NO3Sc3 (space group P21/m) by MACE-MPA-0 (machine-learned potential) => Voigt–Reuss–Hill shear modulus 84.46 GPa, isotropic Young's modulus in the Voigt–Reuss–Hill (VRH) scheme 215.5 GPa, isotropic Poisson ratio (VRH) 0.276, polycrystalline longitudinal sound velocity 8.273 km/s, polycrystalline shear wave velocity 4.605 km/s, θ_D from elastic constants 672.0 K